DFT results

Cu2O [Pn-3m, no. 224] by PET-MAD-S 1.6 (machine-learned potential) → speed of sound (longitudinal, polycrystalline) 4.749 km s⁻¹, vt (polycrystal) 1.226 km s⁻¹, Debye temperature from elastic constants 178.5 K [observed: longitudinal speed of sound = 4.5 km/s (single crystal), Debye temperature = 187.8 K (cubic, single crystal, 293 K, from elastic constants, from Hill average of single-crystal elastic constants, ultrasonic pulse)]
HfSc2MgO6 [Imm2, no. 44] by r2SCAN meta-GGA → calculated Eg^dir 3.584 eV
NiMgO2 [C2/m, no. 12] by PET-OMat-S (machine-learned potential) → frequency of the lowest Γ-point optical mode (negative values denote imaginary frequencies) 159.7 cm^-1
InSc2BN4 [P2/m, no. 10] by DFT (PBEsol) (remark: without LO-TO splitting) → ω_max(Γ) 1534 cm^-1